Simulation summary

Formula; System; Method; Mean length of the stretching bonds [Å]; Cartesian force constant between the bond's two atoms (along the bond) [eV/Å²]; Hydrogen-bond length from H to O [Å]
α-cristobalite SiO2(101) surface with 4.9 single silanol groups per nm²; band of the O-H stretch of hydrogen-bonded OH bonded to Si (2 modes per cell) at the reacting site before the step Hf-O-H* + InMe3 → Hf-O-InMe2* + CH4 (earlier: HfCl4 binds at O-H and loses Cl as HCl, then H2O replaces the grafted group's Cl with OH, releasing HCl (three times)), cell covering 1.6 square nanometres; r2SCAN+rVV10; 0.983; 39.5; 1.77